DFT results

amorphous InGaZnO$_4$ generated with a cooling rate of 3 K/ps, O atom (bonded to 3 In and 1 Zn; 3.80 Å from the defect) at an O vacancy holding one H (charge -1; as H on metal; the missing O was bonded to 2 In and 1 Ga; nearest metals Ga at 1.7 Å, In at 1.8 Å, In at 2.2 Å, Ga at 3.3 Å and Zn at 3.5 Å) by LAK on r2SCAN geometries (remark: such values missed their lab check; a learned potential made the glass; it may ionize in a larger cell; metals trap two of the electrons, and in HSE06 such forms are almost never as stable as charge +1) → quadrupole coupling C_Q of ¹⁷O -1.66 MHz